Computed values

[r2SCAN] intermetallic Sr2Mg7 in R-3m, (01-15) facet: surface energy γ = 0.7 J/m²
[r2SCAN] intermetallic Sc2NiGa8 in P4/mmm, (1 0 0) facet, NSP calculation: surface energy γ = 1.1 J/m²
[r2SCAN] Cu2HgGeSeS3 in Cm, (1 1 -1) facet: surface energy γ = 0.4 J/m²
[r2SCAN] intermetallic MnFeAl in P4/nmm, (1 1 0) facet: surface energy γ = 1.7 J/m²